Calculated properties

Calculations on holes in LaScGeO$_{5}$ (C2/c, #15) with r2SCAN + SOC yield a Seebeck coefficient at 300 K (doping 1e+18 per cm³) of 637 μV/K, a Seebeck coefficient at 300 K (doping 1e+19 per cm³) of 440 μV/K, a Seebeck coefficient at 300 K (doping 1e+20 per cm³) of 257 μV/K and a Seebeck coefficient at 300 K (doping 1e+21 per cm³) of 139 μV/K.
With HSE06 + SOC, we obtain for holes in Sr2P2S6 (P21/c) a Seebeck coefficient at 300 K (doping 1e+18 per cm³) of 667 μV/K, a Seebeck coefficient at 300 K (doping 1e+19 per cm³) of 469 μV/K, a Seebeck coefficient at 300 K (doping 1e+20 per cm³) of 272 μV/K and a Seebeck coefficient at 300 K (doping 1e+21 per cm³) of 94 μV/K.
Calculations on holes in Ga2TaSbO8 (Cmmm) with HSE06 + SOC yield a Seebeck coefficient at 300 K (doping 1e+18 per cm³) of 552 μV/K, a Seebeck coefficient at 300 K (doping 1e+19 per cm³) of 355 μV/K, a Seebeck coefficient at 300 K (doping 1e+20 per cm³) of 171 μV/K and a Seebeck coefficient at 300 K (doping 1e+21 per cm³) of 51 μV/K.
With HSE06 + SOC, we obtain for mobile electrons in MgBe$_{2}$N$_{2}$ (P-3m1, #164) a Seebeck coefficient at 300 K (doping 1e+18 per cm³) of -575 μV/K, a Seebeck coefficient at 300 K (doping 1e+19 per cm³) of -378 μV/K, a Seebeck coefficient at 300 K (doping 1e+20 per cm³) of -184 μV/K and a Seebeck coefficient at 300 K (doping 1e+21 per cm³) of -44 μV/K.
Calculations on mobile electrons in AgMgGaF$_{6}$ (P-31c, #163) with r2SCAN + SOC yield a Seebeck coefficient at 300 K (doping 1e+18 per cm³) of -412 μV/K, a Seebeck coefficient at 300 K (doping 1e+19 per cm³) of -219 μV/K and a Seebeck coefficient at 300 K (doping 1e+20 per cm³) of -70 μV/K.
With r2SCAN+U + SOC, we obtain for mobile electrons in SrNiTeO$_{6}$ (P312, #149) a Seebeck coefficient at 300 K (doping 1e+18 per cm³) of -686 μV/K, a Seebeck coefficient at 300 K (doping 1e+19 per cm³) of -488 μV/K, a Seebeck coefficient at 300 K (doping 1e+20 per cm³) of -294 μV/K and a Seebeck coefficient at 300 K (doping 1e+21 per cm³) of -128 μV/K.
Calculations on electrons in Nb2P4O15 (P21) with HSE06 + SOC (remark: The electrons are so heavy that they may hop rather than move in bands, which the calculation assumes) yield a Seebeck coefficient at 300 K (doping 1e+18 per cm³) of -659 μV/K, a Seebeck coefficient at 300 K (doping 1e+19 per cm³) of -461 μV/K, a Seebeck coefficient at 300 K (doping 1e+20 per cm³) of -263 μV/K and a Seebeck coefficient at 300 K (doping 1e+21 per cm³) of -63 μV/K.
With r2SCAN + SOC, we obtain for electrons in wolframite-type MgWO4 (P2/c) a Seebeck coefficient at 300 K (doping 1e+18 per cm³) of -640 μV/K, a Seebeck coefficient at 300 K (doping 1e+19 per cm³) of -443 μV/K, a Seebeck coefficient at 300 K (doping 1e+20 per cm³) of -254 μV/K and a Seebeck coefficient at 300 K (doping 1e+21 per cm³) of -113 μV/K.